1. amorphous InGaZnO4, O atom (bonded to 2 In, 1 Ga and 1 Zn; to 1 In, 1 Ga and 1 Zn without the defect; 2.93 Å from the defect) at an O vacancy (charge 0; the missing O was bonded to 1 Ga and 2 Zn; nearest metals Ga at 1.5 Å, Zn at 1.5 Å, Zn at 2.2 Å, Ga at 3.2 Å and Ga at 3.6 Å): LAK on r2SCAN geometries (remark: such values missed their lab check; a learned potential made the glass) NQCC C_Q for ¹⁷O 2.09 MHz